Computed values

Crystal, Space group, Case, Method, Remark, Result, measured
tetragonal Sr2MgZnF8, P4/mmm, 1/1 superlattice, PBEsol+D3(BJ), doubtful: it includes the strain energy of another functional's geometry, enthalpy of formation -3.44 eV per atom, -
tetragonal Ti4Ag2LiCu, P4mm, 1/1 superlattice, PW91, -, electronic density of states near the Fermi level (within about 0.4 eV) 0.619 states/eV per atom, -
rhombohedral NaLiTa2O6, R3, -, MACE-MPA-0+D3(BJ) (machine-learned potential), -, Voigt–Reuss–Hill shear modulus 79.08 GPa; isotropic Young's modulus in the Voigt–Reuss–Hill (VRH) scheme 195.8 GPa; single-crystal elastic constant C11 229.9 GPa; single-crystal elastic constant C12 56.83 GPa; single-crystal elastic constant C13 80.00 GPa; single-crystal elastic constant C33 227.2 GPa, -
GeBiSbTe4, -, "ultrathin sheet, double layer, interlayer rotation 180°, Te at the Ge top site", HSE06 hybrid DFT, doubtful: the gap is so narrow that the bands may be crossed or inverted, computed E_g (direct) 0.168 eV, -
CrPCl, -, "ultrathin sheet, double layer, interlayer rotation 180°, P at the Cr top site", vdW-DF-C09, -, net magnetic moment μ 0.67 μB/atom, -
monoclinic HfZrS2TeSe, Pm, 1/1 superlattice, DFT (PBEsol), -, electronic density of states near the Fermi level (within about 0.4 eV) 0.153 states/eV per atom, -
monoclinic ZrSnS3Te, P21, 4/4 superlattice, r2SCAN meta-GGA, doubtful, harmonic mean of the directional hole effective masses 4.099 m0, -
orthorhombic MnFeCo2Pt2Ni2, Pmmm, 2/2 superlattice, DFT (PBE), -, density 12.13 g/cm³; average nearest-neighbor distance ⟨d_NN⟩ 2.586 Å; cell length a 3.666 Å; b-axis length 3.730 Å; unit cell dimension c 14.73 Å; average bond length from Mn to its 12 closest atoms 2.624 Å, -
WSTe, -, "ultrathin sheet, bilayer, parallel stacking, S over Te", PET-OMat-S+D3(BJ) (machine-learned potential), -, interlayer binding energy E_b of the two sheets 0.408 J m-2, -
tetragonal BST 50/50, P4mm, 2/2 superlattice, HSE06 hybrid DFT, "doubtful: the step to a band edge, which was taken from another method's bands, may not hold here", computed E_gap 3.23 eV, "Ba0.5Sr0.5TiO3 (alloy, Pm-3m): optical gap = 3.05 eV (film, spin-coated at 5500 rpm on Si(100), annealed 850 C, reflectance Tauc plot)"
orthorhombic Sc2AlN3, Immm, -, DFT (PBE), -, enthalpy of formation -1.58 eV per atom, -
tetragonal ordered Cs0.5Rb0.5Br, P4/mmm, 4/4 superlattice, r2SCAN meta-GGA, doubtful: the result may have an error that comes from the set-up or the analysis, harmonic mean of the directional hole effective masses 4.439 m0, -
MnBi2Te4, -, "ultrathin sheet, bilayer, parallel stacking, Te over Bi", DFT-LDA, -, largest on-site spin moment 4.007 μ_B, -
Pb4S2SeTe, Pm, -, PET-OMAD-S (machine-learned potential), -, enthalpy of formation -0.46 eV per atom, -
monoclinic Co2NiPdSi3Ge, Pm, 2/2 superlattice, DFT (PBEsol), doubtful: it includes the strain energy of another functional's geometry, enthalpy of formation -0.52 eV per atom, -
hafnium(IV) sulfide, -, "ultrathin sheet, two monolayers stacked with a 180° twist, sulfur above sulfur", HSE06@PBE, -, E_vac − E_CBM 4.90 eV, -
ordered In0.5Ga0.5S, -, "ultrathin sheet, two monolayers stacked with a 180° twist, sulfur above sulfur", HSE06 hybrid DFT, doubtful, E_vac − E_CBM 4.36 eV, -
NbSe2, -, "sheet, two layers, turned 180°, Se over Se", PBE+D3(BJ), -, work function φ 5.55 eV, -
orthorhombic ordered Ta0.5Nb0.5N, Pmma, -, PET-OMat-S (machine-learned potential), -, V/N 10.8 A^3/atom, -
FeCoPtNi, Pmmm, -, r2SCAN meta-GGA, -, electronic density of states near the Fermi level (within about 0.4 eV) 0.524 states/eV per atom; degree of spin polarisation around E_F -48.92 %; largest on-site spin moment 3.187 μ_B, -
ordered AlTe0.5Se0.5, -, ultrathin sheet, HSE06@PBE, doubtful, E_vac − E_CBM 3.36 eV, -
tantalum disulphide, -, "ultrathin sheet, double layer, interlayer rotation 180°, S at the Ta top site", PBE+D3(BJ), -, work function φ 5.93 eV, -
orthorhombic NbWGe2Si2, Cmmm, -, DFT (PBE), -, electronic density of states near the Fermi level (within about 0.4 eV) 0.287 states/eV per atom, -
monoclinic Ga4P2SbAs, Cm, 1/1 superlattice, GLLB-SC, -, effective mass of electrons 0.09 m0, -